Simulation summary

Crystal & Case & Functional & Remark & log₁₀ of the net reaction rate per surface site (s⁻¹) at 150 °C, side reactions ignored & log₁₀ of the net reaction rate per surface site (s⁻¹) at 250 °C, side reactions ignored & log₁₀ of the net reaction rate per surface site (s⁻¹) at 350 °C, side reactions ignored \\
\hline
OH-terminated amorphous HfO$_{2}$ (6.7 OH nm⁻²) & reaction [C4H9S]* + ZrCl4 → Cl* + [C4H9S]ZrCl3 at a full inhibitor layer of butanethiol (bound by BuSH + OH* → C4H9S* + H2O; 3.3 per nm²), less one molecule per cell,, 1.19 nm² cell, gas at 10 Pa & transition-state theory on HSE06-D3(BJ)//r2SCAN+rVV10 & not checked against measurements; from a constrained structure, not a true saddle; one patch of a glass that a learned potential made; the separated products may be too high; with estimated vibrations & -9.0 & -3.1 & 0.7 \\